Calculated properties

formula & space group & case & theory & remark & result \\
\hline
La3Ni3Ge2 & - & (001) film, about 8 Å thick (on the ordered crystal's own axes), with Sc for the outermost La & HSE06 & - & mean density of states in a window of roughly ±0.2 eV centred on E$_{F}$ 0.794 states/eV per atom \\
Ti4C2AsP & P-6m2 & (11-20) surface, 7.8 Å film & r2SCAN+SOC & - & mean density of states in a window of roughly ±0.2 eV centred on E$_{F}$ 0.394 states/eV per atom \\
MnP-type PtGe & - & (110)-oriented surface, 9.4-Å-thick slab & WC & - & mean density of states in a window of roughly ±0.2 eV centred on E$_{F}$ 0.428 states/eV per atom \\
La$_{3}$RhAg$_{2}$In$_{3}$ & P$\bar{6}$2m & (10$\bar{1}$0)-oriented surface, 19.5-Å-thick slab & optPBE-vdW & - & mean density of states in a window of roughly ±0.2 eV centred on E$_{F}$ 0.906 states/eV per atom \\
TiAuAl & P$\bar{6}$m2 & - & r2SCAN+SOC & - & mean density of states in a window of roughly ±0.2 eV centred on E$_{F}$ 0.699 states/eV per atom; mean Fermi speed 3.356 10⁵ m/s \\
TaNb$_{2}$ & I4/mmm & (001)-oriented surface, 9.8-Å-thick slab & rev-vdW-DF2 & - & mean density of states in a window of roughly ±0.2 eV centred on E$_{F}$ 1.107 states/eV per atom \\
CaSbF$_{6}$ & R$\bar{3}$ & - & SG4 & doubtful: the cells may differ in a second way, such as a distortion that only some of them made, so their differences needn't come from the stated change & mean density of states in a window of roughly ±0.2 eV centred on E$_{F}$ 0.573 states/eV per atom \\
Ca$_{2}$AuGa & Amm2 & (010)-oriented surface, 6.1-Å-thick slab & r²SCAN & - & mean density of states in a window of roughly ±0.2 eV centred on E$_{F}$ 0.793 states/eV per atom \\
NbPtSi & Pnma & (010)-oriented surface, 3.8-Å-thick slab & LDA & - & mean density of states in a window of roughly ±0.2 eV centred on E$_{F}$ 0.769 states/eV per atom \\
Ca$_{4}$Pd$_{2}$Au & R$\bar{3}$m & (0001)-oriented surface, 8.1-Å-thick slab & r²SCAN & - & mean density of states in a window of roughly ±0.2 eV centred on E$_{F}$ 0.615 states/eV per atom \\
Sc3SeS2 & Immm & (001) surface, 22.2 Å film & LDA & - & mean density of states in a window of roughly ±0.2 eV centred on E$_{F}$ 0.643 states/eV per atom \\
CrB & Cmcm & (100) surface, 5.8 Å film & GGA-PBEsol & - & mean density of states in a window of roughly ±0.2 eV centred on E$_{F}$ 0.969 states/eV per atom \\
NbSi$_{2}$C$_{3}$ & Imm2 & (100)-oriented surface, 9.4-Å-thick slab & r2SCAN+SOC & - & mean density of states in a window of roughly ±0.2 eV centred on E$_{F}$ 0.288 states/eV per atom \\
NaNiO2 & Pmmn & (010) surface, 6.8 Å film & optB88-vdW & - & mean density of states in a window of roughly ±0.2 eV centred on E$_{F}$ 0.471 states/eV per atom; spin polarisation near the Fermi level 76.59 %; maximum atom-resolved spin moment 0.505 μ_B \\
U$_{2}$SbAsSe$_{2}$ & P2$_{1}$/m & (010)-oriented surface, 8.0-Å-thick slab & PBEsol+SOC & - & mean density of states in a window of roughly ±0.2 eV centred on E$_{F}$ 1.861 states/eV per atom \\
Cd4HgO5 & C2/m & - & LDA & - & mean density of states in a window of roughly ±0.2 eV centred on E$_{F}$ 0.299 states/eV per atom \\
ScRhPtIn & - & film, in (100) orientation,, around 11 angstroms thick, outermost indium swapped out for tin & GGA-PBEsol & doubtful & mean density of states in a window of roughly ±0.2 eV centred on E$_{F}$ 0.478 states/eV per atom \\
LiTiTe$_{2}$ & P$\bar{3}$m1 & (11$\bar{2}$0)-oriented surface, 9.7-Å-thick slab & LDA & - & mean density of states in a window of roughly ±0.2 eV centred on E$_{F}$ 0.587 states/eV per atom; spin polarisation near the Fermi level 19.64 %; maximum atom-resolved spin moment 0.252 μ_B \\
PtSnTe & Pca2$_{1}$ & (100)-oriented surface, 9.7-Å-thick slab & GGA-PBEsol & - & mean density of states in a window of roughly ±0.2 eV centred on E$_{F}$ 0.391 states/eV per atom \\
Zr$_{3}$AlN & Cmcm & (110)-oriented surface, 6.4-Å-thick slab & HSE06 & - & mean density of states in a window of roughly ±0.2 eV centred on E$_{F}$ 0.740 states/eV per atom \\
Ta$_{3}$Ru$_{4}$Al & R$\bar{3}$m & (11$\bar{2}$0)-oriented surface, 6.6-Å-thick slab & r2SCAN+rVV10 & - & mean density of states in a window of roughly ±0.2 eV centred on E$_{F}$ 0.547 states/eV per atom \\
Mg2LaY2 & Cmcm & - & r²SCAN & - & mean density of states in a window of roughly ±0.2 eV centred on E$_{F}$ 1.167 states/eV per atom \\
Ti2Mo3Si4 & P21/c & (100) surface, 12.3 Å film & LDA & - & mean density of states in a window of roughly ±0.2 eV centred on E$_{F}$ 0.760 states/eV per atom \\
K$_{2}$BF$_{6}$ & Cm & (010)-oriented surface, 7.8-Å-thick slab & r2SCAN+rVV10 & - & mean density of states in a window of roughly ±0.2 eV centred on E$_{F}$ 0.623 states/eV per atom \\